r2SCAN+rVV10 predicts that Cd2GaAsS2 (P3m1) has an E_form of -0.66 eV/atom.
r2SCAN gives In3S2 (C2/m) a net magnetization of 0.00 Bohr magnetons per atom.